First-principles data

- nickel iodate (space group P2$_{1}$): r²SCAN+rVV10 calculated E$_{g}$ 2.69 eV
- Cs$_{2}$MnF$_{3}$ (space group C2/m): r²SCAN+U net spin moment 0.00 μ_B/atom
- UCo$_{3}$C (space group Pm$\bar{3}$m): r2SCAN meta-GGA mass per unit volume 11.39 g/cc, E$_{coh}$ 5.35 eV atom⁻¹, density of states at the Fermi level 1.291 per eV per atom
- Na$_{2}$AuAs (space group Cmcm): HSE06 hybrid DFT calculated E$_{g}$ 0.81 eV
- RbBS$_{3}$ (space group P2$_{1}$/c): r2SCAN meta-GGA net spin moment 0.00 μ_B/atom
- Cs$_{3}$GaTe$_{3}$ (space group P$\bar{6}$2m): r²SCAN+rVV10 calculated E$_{g}$ 2.18 eV
- LiAuSe (space group Cmme): HSE06 hybrid DFT calculated E$_{g}$ 2.43 eV
- CsRbO (space group P2/m): r2SCAN meta-GGA volume per atom 32.0 Å3/atom